{"compound": "clean (110) surface of GaAs", "system": "C atom (bonded to 3 H and N; one of 8 alike) of intact adsorbed Zr(NMe2)4, coverage 0.74 per nm²", "method": "HSE06 ΔSCF on r2SCAN+rVV10 geometries", "remark": "its lab check passed, but had no case like this", "core-level C 1s binding energy (from the vacuum level of the adsorbate-free surface, calibrated to one measured line) [eV]": 291.06}
{"compound": "CuAl2", "space_group": "I4/mcm, tetragonal", "system": "Sc diffusion by exchange with a vacancy, on Al's site, paired with a vacancy of Al", "method": "r2SCAN meta-GGA", "remark": "not checked against measurements", "solute-vacancy binding energy (positive if they attract) [eV]": 1.18}
{"compound": "F on O's site in amorphous In-Zn oxide (In:Zn = 1:2)", "system": "at an O site originally bonded to Zn at 1.95 Å, In at 2.15 Å, In at 2.23 Å, Zn at 2.46 Å, In at 2.48 Å", "method": "HSE06 hybrid DFT", "remark": "a learned potential made the glass; not checked against measurements; one site in one model", "Fermi level, counted upwards from the conduction band minimum, at which the ion takes two electrons and parts into a neutral O vacancy and a distant ion (charge +1) [eV]": 1.24}
{"compound": "fluorinated wurtzite ZnO(10-10), with 11.9 F per nm²", "system": "band of the antisymmetric Zn-F stretch of F bonded to three Zn (mixed with the skeletal bend at Zn bonded to four F and O; skeletal bend at Zn bonded to two F and two O; 10 modes per cell), 1.3 nm² cell", "method": "DFT (PBEsol)", "remark": "not checked against measurements; less sure, as it couples to atoms that were held", "infrared intensity (per cell, field normal to the surface) [km/mol]": 13}
{"compound": "aqueous-phase reaction of H2O with Si(SiH3)F2-SiH3 (Si cluster model) that breaks the Si-Si bond", "system": "2 further explicit waters, in pure water, associative path", "method": "PBE0-D3(BJ)/SMD//B3LYP-D4", "remark": "this method missed its lab check", "Gibbs energy barrier at 25 °C (largest rise from the reactants or any minimum reached first) [kJ/mol]": 92.3, "log10 of the Eyring rate per bond in s⁻¹ (25 °C, in pure water)": -3.4}
{"compound": "amorphous In-Zn oxide (In:Zn = 2:1)", "system": "H atom (neighbours Zn at 1.74 Å (which has 3 O), In at 2.04 Å (4 O); nearest O at 2.87 and 2.98 Å; H at 2.18 Å) at an O vacancy holding two H (charge +2; as one H on metal and a hydroxyl; the missing O was bonded to 1 In and 2 Zn; nearest metals Zn at 1.7 Å, In at 2.1 Å, Zn at 2.5 Å, In at 3.4 Å and In at 3.5 Å)", "method": "LAK on r2SCAN geometries", "remark": "such values missed their lab check, which had only other elements; a learned potential made the glass", "quadrupole coupling C_Q of ²H [MHz]": 0.058, "field-gradient asymmetry η": 0.06}
{"compound": "SiO2/4H-SiC(11-20) structure after nitridation", "system": "Si atom (bonded to 4 O at 1.60 to 1.64 Å; 6.0 Å from the defect's centre; 3.5 Å into the amorphous SiO2 from the interface) at interstitial H (charge +1; 0.1 Å into the amorphous SiO2 from the interface) in a stack", "method": "HSE06 ΔSCF", "remark": "atoms' shifts narrowly missed their lab check; one small model of the interface; the frozen core made Si's shifts 12% too large in test molecules; includes this model's interface dipole", "core-level Si 2p binding-energy shift (relative to the mean line inside the 4H-SiC without the defect) [eV]": 3.27}
{"compound": "aqueous Si(OSiH3)2(NH2)-NHSiH3 + H3PO4 + H3O⁺ reaction (Si–N cleavage, silicon oxynitride cluster model)", "system": "3 further explicit waters, etchant at 1 mol/L, its parts already together, associative path", "method": "LC-ωPBE-D3(BJ)/SMD//B3LYP-D4", "remark": "this method missed its lab check", "Gibbs energy of the product complex relative to the separated reactants (25 °C) [kJ/mol]": -59.9}
{"compound": "short-circuited RhAl(001)/Al0.67Sc0.33N(0001)/RhAl(001) capacitor with a wurtzite film and Rh-terminated electrodes", "system": "8 cation planes thick, ordered alloy with zigzag chains of the rarer cation, CsCl-type RhAl strained to fit the film, abrupt single-domain model, polarized from bottom to top, with one N moved from the film's outermost layer into the electrode at the bottom interface, one per 83 Å², neutral cell", "method": "PBEsol on r2SCAN+rVV10 geometries", "remark": "not checked against measurements; the electrode is strained by up to 5.3%", "energy to move that N into the electrode [eV]": 3.27}
{"compound": "bare m-HfO2(-111) surface", "system": "C atom (bonded to 2 H and 2 C; one of 2 alike) of intact adsorbed BuSH, coverage 0.76 per nm²", "method": "PBEsol ΔSCF on r2SCAN+rVV10 geometries", "remark": "its lab check passed, but had no case like this", "core-level C 1s binding energy (from the vacuum level of the adsorbate-free surface, calibrated to one measured line) [eV]": 289.95}
{"compound": "gas-phase dissociative ionization e⁻ + SbH2(NEt2) → SbH2 + NEt2⁺ (rearranged) + 2 e⁻", "method": "r2SCAN-D4//ωB97X-D3(BJ)", "remark": "not checked against measurements", "thermochemical threshold energy at 0 K [eV]": 6.99}
{"compound": "pristine copper (111) substrate", "system": "intact adsorbed RuCpEt(CO)2, coverage 1.14 per nm²", "method": "r2SCAN on r2SCAN+rVV10 geometries", "work function with the adsorbate [eV]": 3.55}
{"compound": "SiH3(NiPr2) adsorbed on Si0.5Ge0.5(100), with OH on each dimer's Si and H on its Ge, on alternate sides of the row", "system": "coverage 0.82 per nm², intact", "method": "ωB97M-V//r2SCAN+rVV10", "remark": "not checked against measurements; one random arrangement of the alloy", "adsorption energy (negative if bound) [eV]": -0.79}
{"compound": "InF3(01-12) facet", "system": "reaction In* + 3 F* + 3 Hacnac(g) → In vacancy + In(acnac)3(g) + 3 HF(g) (acnac = 4-iminopent-2-en-2-olate) at a top In atom (originally bonded to 6 F), 1.17 nm² cell", "method": "ωB97M-V//r2SCAN+rVV10", "remark": "r2SCAN+rVV10 missed its lab check on which materials etch", "overall reaction energy per atom removed [eV]": 3.59}
{"compound": "a-InGaZnO (In:Ga:Zn = 1:1:4)", "system": "In atom (bonded to 5 O; to 6 O without the defect; 2.41 Å from the defect) at an O vacancy (charge 0; the missing O was bonded to 1 In and 3 Zn; nearest metals Zn at 1.5 Å, Zn at 1.6 Å, Zn at 1.6 Å, In at 2.4 Å and Zn at 3.6 Å)", "method": "r2SCAN meta-GGA", "remark": "such values missed their lab check, which had only other elements; a learned potential made the glass", "quadrupole coupling C_Q of ¹¹⁵In [MHz]": -219, "field-gradient asymmetry η": 0.80}
{"compound": "pristine iridium (111) substrate", "system": "In atom (bonded to 3 Cl, and to Ir of the surface) of intact adsorbed InCl3, coverage 0.98 per nm²", "method": "r2SCAN on r2SCAN+rVV10 geometries", "remark": "at best metastable, as a reacted form is lower", "Bader charge of In (ground state) [e]": 1.28, "Bader charge of In (with the core hole, counting its charge) [e]": 1.45, "adsorbate's gain of Bader electrons with the core hole (which overstates the charge transfer)": 0.83}
{"compound": "monoclinic ZrO2", "system": "Se substituting for O, charge -1, spin 1/2, on the O site with 3 Zr at a mean 2.09 Å, about C1 symmetry, nucleus: Se with 4 Zr at 2.48 to 2.96 Å and 3 O at 2.68 to 2.79 Å, part of the defect, 2.49 Å from the atom with the most spin", "method": "HSE06 hybrid DFT", "remark": "the isotropic part lacks core polarization; in a test radical the isotropic part was over 25% off the all-electron value", "isotropic ⁷⁷Se hyperfine coupling a [MHz]": -22.8, "axial ⁷⁷Se hyperfine coupling b (A∥ = a + 2b) [MHz]": -1.61}
{"compound": "gaseous GaMe2(NMe3)", "system": "name: dimethyl(trimethylamine)gallium", "method": "binary-encounter-Bethe (BEB) theory on G0W0 levels//ωB97X-D3(BJ)", "remark": "not checked against measurements", "total electron-impact ionization cross section at 50 eV [Å²]": 20.9, "total electron-impact ionization cross section at 70 eV [Å²]": 21.8, "total electron-impact ionization cross section at 100 eV [Å²]": 21.1, "total electron-impact ionization cross section at 200 eV [Å²]": 16.8, "total electron-impact ionization cross section at 500 eV [Å²]": 10.1, "total electron-impact ionization cross section at 1000 eV [Å²]": 6.21}
{"compound": "non-crystalline In-Ga oxide of metal composition In:Ga = 2:1", "system": "O atom (bonded to 2 In and 2 Ga; 2.60 Å from the defect) at an O vacancy holding one H (charge -1; as H on metal; the missing O was bonded to 3 In and 1 Ga; nearest metals In at 1.9 Å, Ga at 2.1 Å, In at 2.1 Å, In at 2.6 Å and In at 3.3 Å)", "method": "LAK on r2SCAN geometries", "remark": "such values missed their lab check; a learned potential made the glass; the structure isn't a minimum in HSE06; it may ionize in a larger cell; metals trap two of the electrons, and in HSE06 such forms are almost never as stable as charge +1", "quadrupole coupling C_Q of ¹⁷O [MHz]": -3.38}
{"compound": "bare rutile SnO2(110)", "system": "ordered monolayer of the alcohol C4H10O (R-OH → RO* + H*, R = butyl, H* on a surface anion), 4.66 molecules per nm², 2 per cell", "method": "optB88-vdW on rev-vdW-DF2 geometries", "remark": "not checked against measurements; sensitive to the slab's thickness; protons moved, so the layer isn't quite the equation's product", "reaction energy per molecule (from the uncoated surface and the gas, negative if favourable) [eV]": -1.88}
{"compound": "a-InGaZnO (In:Ga:Zn = 1:1:2)", "system": "O atom (bonded to 2 In and 2 Zn; 3.24 Å from the defect) at an O vacancy (charge +2; the missing O was bonded to 2 In and 2 Zn; nearest metals Zn at 2.3 Å, In at 2.3 Å, In at 2.4 Å, Zn at 2.9 Å and Zn at 3.2 Å)", "method": "r2SCAN meta-GGA", "remark": "such values missed their lab check; a learned potential made the glass; includes a lasting rearrangement of the glass; the sign means little, as η is near 1", "quadrupole coupling C_Q of ¹⁷O [MHz]": 2.10, "field-gradient asymmetry η": 0.93}
{"compound": "α-AlF3(01-12) with one added AlF3 unit", "system": "ligand transfer F* + AlCl3 → Cl* + AlFCl2, which hands Cl to the added Al atom (originally bonded to 5 F), 1.92 nm² cell", "method": "HSE06-D3(BJ)//r2SCAN+rVV10", "remark": "not checked against measurements", "adsorption energy before reaction (negative if bound) [eV]": -2.43, "reaction energy (from the separated reactants to the separated products) [eV]": 0.07, "reaction energy (from the separated reactants to the adsorbed products, before desorption) [eV]": -1.48, "desorption energy of the gaseous product [eV]": 1.55}
{"compound": "transition state of the gas-phase oxidative addition Rh(C2H4)2(acac) + Si2H6 → Rh(C2H4)2(SiH3)2(acac)", "system": "singlet path; acac: acetylacetonate", "method": "ωB97X-D3(BJ)", "magnitude of the imaginary frequency [cm-1]": 152, "total Hirshfeld charge on the first reactant's atoms [e]": 0.14}
{"compound": "bare Mo(110)", "system": "band of the up-and-down vibration of H bonded to three Mo (mixed with the in-plane vibration of H bonded to three Mo; the higher in wavenumber of 2 such; one mode per cell) at the reacting site after the step SiH3* → SiH2* + H* (earlier: SiH4 dissociates at its bond to H), 1.1 nm² cell", "method": "rev-vdW-DF2", "remark": "such values missed their lab check in r2SCAN+rVV10; the product may have lower forms", "harmonic wavenumber [cm-1]": 1175}
{"compound": "otherwise H-covered 4H-SiC(000-1)", "system": "reaction F* + H* → HF(g) (recombinative desorption) at two neighbouring top atoms (C-F and C-H), 0.98 nm² cell", "method": "r2SCAN+rVV10", "change in the cell's outward dipole (at the transition state, from the surface before the step) [e Å]": -0.48, "change in the cell's outward dipole (after the step, with any gaseous product gone, from the surface before the step) [e Å]": 0.11}
{"compound": "α-cristobalite SiO2(101) at a single-silanol coverage of 4.9 groups/nm²", "system": "etch step (*CH2)2(*O)SiF + H2O(g) → (*CH2)2SiF(OH) + *OH (H2O breaking the Si-O back bond; CH2 in place of two of the site's O neighbours), 1.63 nm² cell", "method": "r2SCAN+rVV10", "remark": "charges from the smooth valence density", "total Bader charge of the atoms that came from the gas (at the transition state) [e]": -0.07, "total Bader charge of the atoms that came from the gas (with the products adsorbed) [e]": -0.14}
{"compound": "non-crystalline In-Zn oxide of metal composition In:Zn = 1:3", "system": "O atom (bonded to 3 In and 1 Zn at 2.10 to 2.26 Å), defect-free, quenched sample 5", "method": "r2SCAN with semicore states", "remark": "such values missed their lab check; a learned potential made the glass", "quadrupole coupling C_Q of ¹⁷O [MHz]": -2.05}
{"compound": "wurtzite Al0.67Sc0.33N(0001) film sandwiched between two Mo(110) electrodes under short-circuit boundary conditions", "system": "8 cation planes thick, ordered alloy with zigzag chains of the rarer cation, at -1% biaxial strain, bcc Mo strained to fit the film, abrupt single-domain model", "method": "r2SCAN+rVV10", "remark": "not checked against measurements; the electrode is strained by up to 5.3%", "out-of-plane zero-field polarization of the structure in the film's middle (counted from the layered hexagonal structure) [μC/cm²]": 111.5, "electric displacement field in the film's middle [μC/cm²]": 111.2, "out-of-plane strain in the film's middle (relative to the bulk at the same in-plane lattice) [%]": -0.2}
{"compound": "rutile TiO2", "space_group": "P42/mnm", "system": "Mn on Ti's site, charge -1, spin 2, about D2h symmetry, nucleus: Ti with 6 O at 1.89 to 2.00 Å, 2.9 Å from the atom with the most spin, mean of 2 alike", "method": "HSE06 hybrid DFT", "remark": "not checked against measurements", "quadrupole coupling eQVzz/h of ⁴⁷Ti [MHz]": -21.8, "field-gradient asymmetry η": 0.65}
{"compound": "gas-phase protolysis Pt(MeCp)(CH3)3 + (CH3)2NNH2 → Pt(CH3N(CH3)NH)(MeCp)(CH3)2 + CH4", "method": "PW6B95-D3(BJ)//ωB97X-D3(BJ)", "remark": "the same calculation in ωB97M-V missed its lab check on transition metals' reaction enthalpies", "reaction enthalpy at 298 K [kJ/mol]": 1.8}
{"compound": "InP", "system": "Ba substituting for In, charge -1", "method": "r2SCAN meta-GGA", "remark": "rough, as an atom is too loosely held to be harmonic; its structure depends on the supercell's size", "on-site force constant of Ba (softest direction) [eV/Å²]": 6.5, "on-site force constant of Ba (intermediate direction) [eV/Å²]": 6.7, "on-site force constant of Ba (stiffest direction) [eV/Å²]": 6.7}
{"compound": "gas-phase proton-transfer reaction InCl3 + CH3SH → In(CH3S)Cl2 + HCl", "method": "ωB97M-V//ωB97X-D3(BJ)", "Eckart tunneling factor at the highest transition state (100 °C)": 1, "Eckart tunneling factor at the highest transition state (200 °C)": 1, "Eckart tunneling factor at the highest transition state (300 °C)": 1, "Eckart tunneling factor at the highest transition state (400 °C)": 1}